Simulation summary

HSE06 run on alpha-quartz SiO₂, oxygen self-interstitial (Oᵢ), total magnetic moment 1 μB for q = -1 and 0 μB for q = -2, metastable configuration at q = -1 finished: E(2-/-) - E_VBM = 4.46 eV, E_CBM - E(2-/-) = 3.36 eV
PBEsol on HSE06 geometries run on diamond cubic Si (space group Fd-3m), Y on Si's site, charge 0, spin 1/2, about C1 symmetry, nucleus: Si with 4 Si at 2.32 to 2.37 Å, 2.32 Å from the atom with the most spin (remark: sensitive to the k-mesh) finished: net unpaired spin inside the atomic Voronoi polyhedron = 0.018 electrons
HSE06 (relaxed in HSE06) run on interstitial F in a-InGaZnO₄ at a reduced density of 5.53 g/cm³, site of a threefold-coordinated fluoride anion at charge -1, F–Zn distances of 1.96, 2.09 and 2.18 Å, Fermi energy at the conduction band edge, with respect to ½F₂ (remark: a learned potential made the glass; not checked against measurements; one site in one model; includes a lasting rearrangement of the glass) finished: energy required to form the defect in charge state -1 = -3.67 eV
PBEsol on r²SCAN geometries run on Cu (space group Fm3̄m), As substituting for Cu at the unstable stacking fault for 1/6[112̄] slip on (111) (remark: not checked against measurements) finished: ΔE_seg (site adjacent to the fault plane, nearest position, negative = segregation favored) = -0.138 eV
r²SCAN on HSE06 geometries run on α-Al₂O₃ (space group R3̄c), carbon-vacancy pair (CO–VO), charge -1, spin 1/2, about C1 symmetry, nucleus: O with 4 Al at 1.88 to 1.99 Å, 1.95 Å from the atom with the most spin finished: ¹⁷O quadrupole coupling constant = 2.65 MHz, net unpaired spin inside the atomic Voronoi polyhedron = 0.025 electrons
HSE06 (partly with r²SCAN force constants) + T-matrix and Boltzmann transport run on ZnO, yttrium substituting for zinc (YZn), N_defect = 1e20 cm^-3, charge state +1, free-carrier scattering omitted (remark: the same calculation in r2SCAN missed its lab check on dopants that give free carriers; the defect's scattering is probably a little low) finished: lattice thermal conductivity perpendicular to the c axis at 300 K = 36.9 W m-1 K-1, lattice thermal conductivity along the c axis at 300 K = 33.6 W m-1 K-1
PBEsol + transition-state theory with r²SCAN vibrations run on Re₂Al (space group I4/mmm), rhenium self-interstitial (Reᵢ) (remark: the same calculation in r2SCAN missed its lab check on diffusion in compounds; a lower path may exist) finished: log₁₀(Dd / cm² s⁻¹) of the defect itself at 300 °C, perpendicular to the c axis = -8.4
r2SCAN run on monoclinic (P21/c) HfO2 with Sn on 6.25% of the cation sites, stress-free, one quasi-random Hf30Sn2O64 cell (remark: not checked against measurements) finished: shortest lattice parameter of the pseudocubic cell = 5.115 Å, middle pseudocubic lattice parameter = 5.172 Å, long-axis lattice parameter of the pseudocubic cell = 5.305 Å
LDA run on antipolar orthorhombic (Pbca) Hf0.5Zr0.5O2 with Ti on 6.25% of the cation sites, clamped to the polar phase's (111) plane at -3% biaxial strain, in its own lowest orientation, one quasi-random Hf15Zr15Ti2O64 cell (remark: not checked against measurements) finished: shortest lattice parameter of the pseudocubic cell = 4.909 Å, middle pseudocubic lattice parameter = 4.944 Å, long-axis lattice parameter of the pseudocubic cell = 5.120 Å
binary-encounter-Bethe (BEB) theory on Hartree-Fock orbitals with an ωB97M-V threshold run on gaseous RuS, name: ruthenium monosulfide (remark: not checked against measurements; Hartree-Fock's electronic state may differ from DFT's) finished: Maxwell-averaged electron ionisation rate coefficient ⟨σv⟩ at Te = 2 eV = 8.9e-16 m³/s, Maxwell-averaged electron ionisation rate coefficient ⟨σv⟩ at Te = 3 eV = 5.2e-15 m³/s, Maxwell-averaged electron ionisation rate coefficient ⟨σv⟩ at Te = 5 eV = 2.5e-14 m³/s, Maxwell-averaged electron ionisation rate coefficient ⟨σv⟩ at Te = 10 eV = 9.6e-14 m³/s
harmonic transition-state theory on rev-vdW-DF2 run on Langmuir–Hinshelwood step H* + TiBr₂* → TiBr* + HBr* over silicon-terminated C49-TiSi₂(021) (a < c < b cell) (remark: this method missed its lab check on barriers) finished: log10 of the forward rate constant in s⁻¹ at 200 °C, per site at unit coverages = -3.1, log10 of the forward rate constant in s⁻¹ at 300 °C, per site at unit coverages = -0.3, log10 of the forward rate constant in s⁻¹ at 400 °C, per site at unit coverages = 1.8, log10 of the backward rate constant in site⁻¹ s⁻¹ at 300 °C and unit coverages = 11.3
r²SCAN+rVV10 run on monoclinic (P21/c) HfO2 with Al on 6.25% of the cation sites, compensating vacancies on 1.56% of the O sites and uncompensated vacancies on 1.56% of the O sites, stress-free, one quasi-random Hf30Al2O62 cell finished: mean Bader net atomic charge on aluminum = 2.59 e, mean Bader net atomic charge on hafnium = 2.68 e, mean Bader net atomic charge on oxygen = -1.38 e